DFT results

Mn3Ni3SbP2 in P-6 | SevenNet-l3i5 (machine-learned potential) | lowest optical phonon frequency at Γ (imaginary shown as negative) 101.9 cm-1
GaP in P6_3mc, constrained to the GaAs lattice | DFT (LDA) | lowest optical phonon frequency at Γ (imaginary shown as negative) 84.85 cm-1
SnGe in P6_3mc | MACE-MPA-0 (machine-learned potential) | lowest optical phonon frequency at Γ (imaginary shown as negative) 48.48 cm-1
LiRhPdBi in F-43m | PET-OMAD-S (machine-learned potential) | lowest optical phonon frequency at Γ (imaginary shown as negative) 110.5 cm-1
HfO2 in I41/amd, on the lattice of TiO2 | DFT-PBE | lowest optical phonon frequency at Γ (imaginary shown as negative) -150.4 cm-1
HfSiO4 in F-43m | DFT-PBE | lowest optical phonon frequency at Γ (imaginary shown as negative) 51.93 cm-1 | orientationally averaged electronic relative permittivity εr,∞ 2.233; vs expt.: HfSiO4 (phase not stated): electronic permittivity = 3.8
CdZnSSe in P3m1, +2.4% strain applied along the [0001] axis | Stillinger-Weber (force field) | lowest optical phonon frequency at Γ (imaginary shown as negative) 92.91 cm-1
wurtzite AlSb in P63mc | PBE+D3(BJ) | lowest optical phonon frequency at Γ (imaginary shown as negative) 43.40 cm-1
MgCo6Ga6 in P6/mmm | PET-OMat-S (machine-learned potential) | lowest optical phonon frequency at Γ (imaginary shown as negative) 41.06 cm-1
Ge2ZrTiO6 in P4/mmm | DFT-PBE | lowest optical phonon frequency at Γ (imaginary shown as negative) -249.7 cm-1
Pb2SeTe in R-3m, under biaxial strain of +1% in the (0001) plane, other dimensions fixed | GFN1-xTB (tight binding) | lowest optical phonon frequency at Γ (imaginary shown as negative) -59.62 cm-1
wurtzite AlN in P63mc | DFT-PBEsol | lowest optical phonon frequency at Γ (imaginary shown as negative) 234.4 cm-1 | orientationally averaged electronic relative permittivity εr,∞ 4.580 | direction-averaged n(0) 2.140 | optical birefringence (extraordinary minus ordinary) 0.053; vs expt.: electronic permittivity = 4.6, refractive index = 2.15 (at 413.3 nm)